{"formula": "rhombohedral Mg1 Sn1 Te2", "sg": "R3̄m", "xc": "PBE", "remark": "doubtful: it includes the strain energy of another functional's geometry", "E_form [eV atom⁻¹]": -0.5}